Within TASK, a 2D form of Mn2PbBr6 (C2/m) (thickness of 2 layers) is found to have an IP of 6.98 eV.
Within DFT-r2SCAN, the CuAuCs2Se2 (010) surface (C2/m) (film thickness 10.8 Å) is found to have an IP of 1.97 eV.
Within DFT-HSE06, the CdLiPSe4 (100) surface (I-4) (film thickness 12.4 Å) is found to have an IP of 6.50 eV.
Within DFT-PBEsol, the AuRbSeS2 (100) surface (C2/c) (film thickness 9.1 Å) (remark: doubtful: the cells may differ in a second way, such as a distortion that only some of them made, so their differences needn't come from the stated change) is found to have an IP of 4.67 eV.